TiSiO$_4$ [I-4, No. 82] / DFT-r2SCAN / calculated band gap 4.62 eV